crystal, space group, case, theory, result
transition state of the gas-phase reaction Al(CH3CH(CH3)O)(CH3)2 + Si(NH2)(OSiH3)3 → Al(CH3)2(NH2) + Si(OSiH3)3(OCH(CH3)2), -, "singlet path, step 1 of 2; second reactant: a molecular model of an amino group on oxide; surface modeled: silicon oxynitride", ωB97X-D3(BJ), distance between the Al and O atoms whose bond is broken in the reaction 1.78 Å; Al-O Mayer bond order (bond broken by the reaction) 0.76; distance between the Si and N atoms whose bond is broken in the reaction 1.79 Å; Si-N Mayer bond order (bond broken by the reaction) 1.01; r_Al–N (bond formed during the reaction) 2.01 Å; Mayer bond index of the Al-N bond that the reaction creates 0.57
reactant complex of the gas-phase reaction Al(CH3CH(CH3)O)(CH3)2 + Si(OH)(CH3)(OSiH3)2 → Al(OSi(CH3)(OSiH3)2)(CH3)2 + CH3CH(CH3)OH, -, singlet; second reactant: a molecular model of a silanol beside a methyl; surface modeled: a low-k organosilicate, ωB97X-D3(BJ), distance between the Al and O atoms whose bond is broken in the reaction 1.76 Å; Al-O Mayer bond order (bond broken by the reaction) 0.89; distance between the H and O atoms whose bond is broken in the reaction 1.00 Å; H-O Mayer bond order (bond broken by the reaction) 0.82; r_Al–O (bond formed during the reaction) 3.19 Å; Mayer bond index of the Al-O bond that the reaction creates 0.04
cubic Ir, No. 225, "Al on one Ir site paired with O displaced from the center of a second, vacant Ir site, supercell size: 108 sites", r2SCAN, Al–O interatomic distance (most energetically favourable geometry identified) 1.79 Å
second intermediate in the aqueous cleavage of the Al-O bond of Al(OH)2(H2O)-OSi(OH)3 (a cluster model of a silicate of Al) by HCl, -, "3 further explicit waters, etchant at 1 mol/L, its parts already together, a path on which the metal first binds the new group; at this point: with the bond whole and a new group other than water on the metal", B3LYP-D4/C-PCM, Al–O distance to the leaving group 2.016 Å; Al–Cl bond distance (new bond) 2.324 Å; entering group–reaction centre–leaving group bond angle 174 deg
"TS2 (Al(OH)2(H2O)-OAl(OH)2(H2O) + H3PO4, Al–O cleavage, Al2O3 cluster model, aq.)", -, "3 further explicit waters, etchant at 1 mol/L, a path on which the metal first binds the new group; at this point: Al-O breaks", B3LYP-D4/C-PCM, Al–O distance to the leaving group 3.138 Å; magnitude of the imaginary frequency ν‡ 52 1/cm
first transition state in the aqueous cleavage of the Al-O bond of [Al(OH)3-OSi(OH)3]⁻ (a cluster model of a silicate of Al) by HCl, -, "3 further explicit waters, etchant at 1 mol/L, its parts already together, a path on which the metal first binds the new group; at this point: Al-Cl forms and H transfer", B3LYP-D4/C-PCM, Al–O distance to the leaving group 1.905 Å; magnitude of the imaginary frequency ν‡ 532 1/cm; interatomic distance r(Al-Cl) for the developing bond 2.629 Å; ∠(incoming group···central atom–leaving group) 179 deg
the product complex of the gas-phase ligand exchange Rh(hfac)(CO)2 + Al(CH3)3 → Rh(CH3)(CO)2 + Al(hfac)(CH3)2, -, singlet; hfac: hexafluoroacetylacetonate, ωB97X-D3(BJ), r_Al–O (bond formed during the reaction) 1.90 Å; Mayer bond index of the Al-O bond that the reaction creates 1.25
the transition state of the gas-phase ligand exchange Rh(acac)3 + AlH3 → RhH(acac)2 + AlH2(acac), -, singlet path; acac: acetylacetonate, ωB97X-D3(BJ), Al···O separation in the nascent bond 1.89 Å; Mayer bond order of the forming Al-O bond 0.48
the third transition state in the aqueous cleavage of the Al-O bond of Al(OH)F(H2O)-OAl(OH)2(H2O) (a cluster model of Al2O3) by HF2⁻, -, "3 further explicit waters, etchant at 1 mol/L, a path on which the metal first binds the new group; at this point: Al-O breaks", B3LYP-D4/C-PCM, Al–O distance to the leaving group 2.878 Å; magnitude of the imaginary frequency ν‡ 86 1/cm
TS1 for Al–O cleavage by H3PO4 in the Al2O3 cluster model Al(OH)2(H2O)-OAl(OH)2(H2O) in aqueous solution, -, "3 further explicit waters, etchant at 1 mol/L, a path on which the metal first binds the new group; at this point: Al-O forms", B3LYP-D4/C-PCM, Al–O distance to the leaving group 1.789 Å; magnitude of the imaginary frequency ν‡ 82 1/cm; interatomic distance r(Al-O) for the developing bond 2.827 Å; ∠(incoming group···central atom–leaving group) 79 deg
second intermediate in the aqueous cleavage of the Al-O bond of Al(OH)2(H2O)-OSi(OH)3 (a cluster model of a silicate of Al) by NH2OH (by its O), -, "3 further explicit waters, etchant at 1 mol/L, a path on which the metal first binds the new group; at this point: with the bond whole and a new group other than water on the metal", B3LYP-D4/C-PCM, Al–O distance to the leaving group 2.040 Å
Al(OH)2(H2O)-OSi(OH)3 in an aqueous medium, -, "dash indicates the target bond, before onset of attack", B3LYP-D4/C-PCM, Al–O distance to the leaving group 1.746 Å
product complex of the gas-phase ligand exchange Al(CH3CH(CH3)O)(CH3)2 + SiH2Cl2 → Al(CH3)2Cl + SiH2ClOCH(CH3)2, -, in the singlet electronic state, ωB97X-D3(BJ), distance between the Al and O atoms whose bond is broken in the reaction 1.97 Å; Al-O Mayer bond order (bond broken by the reaction) 0.44; distance between the Si and Cl atoms whose bond is broken in the reaction 2.88 Å; Si-Cl Mayer bond order (bond broken by the reaction) 0.20; r_Al–Cl (bond formed during the reaction) 2.18 Å; Mayer bond index of the Al-Cl bond that the reaction creates 0.90
intermediate formed during Al–O scission of the Al2O3 model cluster Al(OH)F(H2O)-OAl(OH)2(H2O) by aqueous H3PO4, -, "3 further explicit waters, etchant at 1 mol/L, a path on which the metal first binds the new group; at this point: with the bond whole and a new group other than water on the metal", B3LYP-D4/C-PCM, Al–O distance to the leaving group 1.892 Å
reactant complex of the gas-phase reaction Al(CH3CH(CH3)O)(CH3)2 + Si(OH)(OSiH3)3 → Al(CH3)2(OH) + Si(OSiH3)3(OCH(CH3)2), -, singlet; second reactant: a molecular model of a lone silanol; surface modeled: silica, ωB97X-D3(BJ), distance between the Al and O atoms whose bond is broken in the reaction 1.76 Å; Al-O Mayer bond order (bond broken by the reaction) 0.84; distance between the Si and O atoms whose bond is broken in the reaction 1.69 Å; Si-O Mayer bond order (bond broken by the reaction) 1.01; r_Al–O (bond formed during the reaction) 1.96 Å; Mayer bond index of the Al-O bond that the reaction creates 0.48
first transition state in the aqueous cleavage of the Al-O bond of Al(OH)F(H2O)-OAl(OH)2(H2O) (a cluster model of Al2O3) by H2O2 (keeping its O-O bond), -, "3 further explicit waters, etchant at 1 mol/L, a path on which the metal first binds the new group; at this point: Al-O forms", B3LYP-D4/C-PCM, Al–O distance to the leaving group 1.895 Å; magnitude of the imaginary frequency ν‡ 62 1/cm; interatomic distance r(Al-O) for the developing bond 2.573 Å; ∠(incoming group···central atom–leaving group) 82 deg
the reactant complex of the gas-phase ligand exchange Al(CH3CH(CH3)O)(CH3)2 + SiH2Cl2 → Al(CH3)2Cl + SiH2ClOCH(CH3)2, -, singlet, ωB97X-D3(BJ), distance between the Al and O atoms whose bond is broken in the reaction 1.89 Å; Al-O Mayer bond order (bond broken by the reaction) 0.52; distance between the Si and Cl atoms whose bond is broken in the reaction 2.05 Å; Si-Cl Mayer bond order (bond broken by the reaction) 1.17; r_Al–Cl (bond formed during the reaction) 3.70 Å; Mayer bond index of the Al-Cl bond that the reaction creates 0.02
gas-phase reaction Al(CH3CH(CH3)O)(CH3)2 + Si(OCH3)(OSiH3)3 → Al(OSi(OSiH3)3)(CH3)2 + CH3CH(CH3)OCH3, -, second reactant: a molecular model of a methoxy group; surface modeled: silica, ωB97X-D3(BJ), "bond length r(Al–O) (reactant 1, reacting bond) 1.70 Å; Al-O Mayer BO (reacting bond, reactant 1) 1.14; q(Al) (Hirshfeld, reactant 1) 0.61 e; reacting C-O bond distance in reactant 2 1.42 Å; C-O Mayer BO (reacting bond, reactant 2) 0.87; Hirshfeld partial charge on the C atom of the second reactant -0.02 e"
gaseous Al(OMe)3, -, -, PBE0-D3(BJ), Al-L bond length (L bound through O) 1.678 Å; central Al atomic charge from intrinsic atomic orbitals 1.50 e; Bader partial charge on the Al centre 2.52 e
second TS of Cl⁻-induced Al–O bond scission in aqueous Al(OH)2(H2O)-OAl(OH)2(H2O) (a molecular model of Al2O3), -, "3 further explicit waters, etchant at 1 mol/L, a path on which the metal first binds the new group; at this point: Al-O breaks", B3LYP-D4/C-PCM, Al–O distance to the leaving group 2.603 Å; magnitude of the imaginary frequency ν‡ 105 1/cm
the third intermediate in the aqueous cleavage of the Al-O bond of Al(OH)2(H2O)-OSi(OH)3 (a cluster model of a silicate of Al) by H3PO4, -, "3 further explicit waters, etchant at 1 mol/L, a path on which the metal first binds the new group; at this point: with the bond whole and a new group other than water on the metal", B3LYP-D4/C-PCM, Al–O distance to the leaving group 2.023 Å
gas-phase silylation Al(CH3CH(CH3)O)(CH3)2 + Si2H6 → Al(SiH3)(CH3)2 + SiH3OCH(CH3)2, -, -, ωB97X-D3(BJ), "bond length r(Al–O) (reactant 1, reacting bond) 1.70 Å; Al-O Mayer BO (reacting bond, reactant 1) 1.14; q(Al) (Hirshfeld, reactant 1) 0.61 e; bond length r(Si–Si) for the reacting bond of reactant 2 2.33 Å; Si–Si Mayer BO (reacting bond of reactant 2) 0.95; Hirshfeld partial charge on Si at the reaction site of the second reactant 0.2 e"
an intermediate of the gas-phase ligand exchange Co(acac)2 + AlH3 → CoH(acac) + AlH2(acac), -, "quartet, with both the old and the new bonds; acac: acetylacetonate", ωB97X-D3(BJ), r_Al–O (bond formed during the reaction) 1.83 Å; Mayer bond index of the Al-O bond that the reaction creates 0.62
gas-phase reaction Al(CH3CH(CH3)O)(CH3)2 + SiH3OH → Al(CH3CH(CH3)O)(OSiH3)(CH3) + CH4, -, "second reactant: a molecular model of a lone silanol, in its smallest model; surface modeled: silica", ωB97X-D3(BJ), length of the new aluminum–oxygen bond in the first reaction product 1.69 Å; first-product Mayer bond order for the newly created Al–O bond 1.12; partial atomic charge (Hirshfeld) on Al in product 1 0.67 e; r_H–C (new bond in product 2) 1.10 Å; second-product Mayer bond order for the newly created H–C bond 1.00